DFT results

BaNi2Cu (R-3m); r²SCAN; compression modulus: 73 GPa
Ga6Ni6Zr (Immm, orthorhombic); r²SCAN; compression modulus: 162 GPa
Sc5Ge3 (P6_3/mcm, hexagonal); r²SCAN; compression modulus: 91 GPa
BiPd4Mn (C2/m, monoclinic); r²SCAN; compression modulus: 136 GPa
AuSe2 (P2_1/m, monoclinic); r²SCAN; compression modulus: 30 GPa
NiCu5In2 (P4/mmm); r²SCAN; compression modulus: 135 GPa
Ga3Ir2RhZr3 (P-62m, hexagonal); r²SCAN; compression modulus: 172 GPa
CaFe5O7 (Cmcm); r2SCAN+U; compression modulus: 158 GPa
Zn2CuY2 (C2/m, monoclinic); r²SCAN; compression modulus: 72 GPa
Cr4GaC2P (P-6m2); r²SCAN; compression modulus: 139 GPa
YSr4Se5 (I4/m, tetragonal); r2SCAN+rVV10; compression modulus: 54 GPa
Sc6Sn2CO (Fm-3m); r²SCAN; compression modulus: 106 GPa